LaScB2Te6 (#148); r2SCAN (remark: doubtful); average electron effective mass 0.79 mₑ
NaLi5P2 (#156), biaxially strained by +1% in the (0001) plane; PBEsol; energy difference ΔE with respect to the unstrained lattice 0.775 meV atom⁻¹; mean biaxial stress (tension positive) 0.960 GPa
Ga2NP (#156), uniaxial strain ∥ [11-20]: -0.75%; PBE; energy difference ΔE with respect to the unstrained lattice 0.389 meV atom⁻¹; uniaxial stress (+ tensile, − compressive) -1.070 GPa
NbNiSi (#216), using the MoNiSi cell parameters; LDA; average nearest-neighbor distance 2.383 angstrom; average of the 4 shortest interatomic distances from the Nb site 2.383 angstrom
Pb2ZrSnO6 (#99); SevenNet-l3i5 (machine-learned potential); lowest zone-center optical phonon frequency (negative if imaginary) -56.85 cm^-1
YScAl2O6 (#164), biaxially strained by -0.5% in the (10-10) plane; PET-OMat-S (machine-learned potential); energy difference ΔE with respect to the unstrained lattice 0.492 meV atom⁻¹; mean biaxial stress (tension positive) -1.415 GPa
wurtzite InP (P63mc), +1.6% uniaxial strain along [1-100]; PBE; lowest zone-center optical phonon frequency (negative if imaginary) 52.09 cm^-1
Mn3Si (Fm-3m); PBEsol (remark: doubtful); magnetic moment per atom 0.27 μB per atom
LiAgSiSe3 (#9), at 6 gigapascals; PBE+D3; computed minimum direct band gap 0.448 eV
Ga2SeS, 2D slab, uniaxial strain ε_xx = -1%, x ∥ shortest lattice vector; PW91 (remark: doubtful); ionization energy 5.96 eV
Ga4P3N (#8), biaxially strained by +2.4% in the (010) plane; rSCAN; volume per atom 18.7 Å^3/atom
SnZnTe2 (#140); PBEsol; a-axis lattice constant 7.567 angstrom; c-axis lattice parameter 7.286 angstrom; crystal density 6.995 g/cm^3; average nearest-neighbor distance 3.041 angstrom
L12 TiZn3 (Pm-3m); PBE; electronic density of states near the Fermi level (within about 0.2 eV) 0.778 states/eV per atom; mean Fermi velocity ⟨v_F⟩ 3.578 10⁵ m/s
GeSe2 (germanium diselenide), 2D slab, under an in-plane biaxial strain of +3.2%; PBE+D3; energy difference ΔE with respect to the unstrained lattice 19.59 meV atom⁻¹; avg. in-plane σ_2D (tension > 0) 2.485 N/m
SnPbGe2 (R3m); MACE-MPA-0 (machine-learned potential); ΔE_f 0.14 eV/atom
Bi2InGaO6 (#187); PBE (remark: doubtful: it includes the strain energy of another functional's geometry); ΔE_f -1.39 eV/atom
Ba2ZrNbO6 (#123), biaxially strained by -2.4% in the (100) plane; PBE; computed band gap E_g 0.00 eV
Mo3Co (#223); PET-OMat-S (machine-learned potential) (remark: without LO-TO splitting); maximum zone-center phonon frequency (no LO-TO splitting) 290 cm^-1
YCrAsS (#129); PET-OMat-S (machine-learned potential) (remark: doubtful: it relaxed to a cell whose proportions differ from the given one's by over 8%; without LO-TO splitting); maximum zone-center phonon frequency (no LO-TO splitting) 335 cm^-1
YSc2In2N5 (Cm); PBE; computed band gap E_g 1.21 eV
CuO (cupric oxide), 2D slab, using the SnO cell parameters; PBE; electronic density of states near the Fermi level (within about 0.2 eV) 1.218 states/eV per atom
ZrPt3Se8 (#10), biaxially strained by -0.8% in the (001) plane; PBE+D3(BJ); distance from Zr to its farthest first-shell neighbor 2.690 angstrom; ε_⊥ (normal to the (001) plane) 1.144 %
zinc-blende tin carbide, at 4 gigapascals; PBE; volume per atom 16.0 Å^3/atom
RuNiGeSi (#11); PET-OMat-S (machine-learned potential); volume per atom 13.7 Å^3/atom
CsCl-type cobalt aluminide, at 6 gigapascals; PBEsol; electronic density of states near the Fermi level (within about 0.2 eV) 0.384 states/eV per atom; mean Fermi velocity ⟨v_F⟩ 3.034 10⁵ m/s
Sn2S3Se (#8); PBE+D3(BJ); computed band gap E_g 0.96 eV
Ta4VC5 (R-3m), +1% biaxial strain in the (0001) plane; PET-OMat-S (machine-learned potential); energy difference ΔE with respect to the unstrained lattice 3.567 meV atom⁻¹; mean biaxial stress (tension positive) 5.253 GPa
Sr3Fe2O5 (#71); LDA; computed band gap E_g 0.00 eV
PdTiMoSe6, 2D slab; PBE; electronic density of states near the Fermi level (within about 0.2 eV) 0.207 states/eV per atom
NbMoS3Se (#156); PBE+D3(BJ); crystal density 5.434 g/cm^3; average nearest-neighbor distance 2.453 angstrom; a-axis lattice constant 3.251 angstrom; c-axis lattice parameter 12.15 angstrom; average of the 6 shortest interatomic distances from the Nb site 2.507 angstrom
LiPSe2 (#9), biaxially strained by +2.4% in the (100) plane; WC; computed band gap E_g 1.00 eV
TaW3Se5Te3 (Pm); LDA; ΔE_f -0.37 eV/atom